First-principles data

With DFT-PBEsol, we obtain for a sheet of PbTiBr6 (+3.2% uniaxial strain along a shortest lattice vector, other dimensions held) a computed minimum direct band gap of 1.473 eV.
With PBE+U, we obtain for cubic NaMn₃Co₄O₁₂ (space group Im3̄) a magnetic moment of 0.90 Bohr magnetons per atom.
Calculations on CaSrO2 (space group P4/mmm) with DFT-PBE yield a computed minimum direct band gap of 1.072 eV.
With revPBE+D3, we obtain for orthorhombic Mg₆CdZnO₈ (space group Cmmm) an electron effective mass m* of 0.30 m_0.